With MACE-MPA-0 (machine-learned potential), we obtain for AuCuAg (space group P3m1) a single-crystal elastic constant C11 of 160.2 GPa, a single-crystal elastic constant C12 of 86.12 GPa, a single-crystal elastic constant C13 of 66.81 GPa, a single-crystal elastic constant C33 of 180.0 GPa and a single-crystal elastic constant C44 of 19.76 GPa.

With DFT-r2SCAN, we obtain for Ga2AlP2As (space group I-4m2) (-2.25% biaxial strain in the (001) plane) a (001) out-of-plane strain of 1.995 %.

With DFT-HSE06, we obtain for Pb5Sn3 (space group R3m) a wavenumber of the lowest-lying optical phonon at the Brillouin zone centre (negative if imaginary) of 18.49 cm⁻¹.

Calculations on InAl5AsSb5 (space group P3m1) (+3% biaxial strain in the (11-20) plane, other dimensions held) with PET-MAD-S 1.6 (machine-learned potential) yield a wavenumber of the lowest-lying optical phonon at the Brillouin zone centre (negative if imaginary) of 31.40 cm⁻¹.

Calculations on Li2IrGa (space group F-43m) with DFT-r2SCAN yield a calculated band gap of 0.0 eV.

Calculations on Pt3In (space group Cmmm) with SevenNet-l3i5 (machine-learned potential) yield an energy relative to the Pm-3m phase of 74.29 meV/atom.

Calculations on VIr7 (space group Fm-3m) with DFT-PBEsol yield a ν (Hill average) of 0.235, an isotropic aggregate V_P of 5.742 km/s, a transverse sound velocity v_t of the polycrystalline aggregate of 3.379 km/s and a Debye temperature (elastic) of 464.2 K.

With BEEF-vdW, we obtain for Ag2ZnSiS2TeSe (space group Cm) a shear modulus (VRH average) of 15.19 GPa, an E_Hill of 40.83 GPa, a maximum zone-centre vibrational frequency of the computational cell of 432.4 cm⁻¹, a ν (Hill average) of 0.344, an isotropic aggregate V_P of 3.642 km/s and a transverse sound velocity v_t of the polycrystalline aggregate of 1.775 km/s.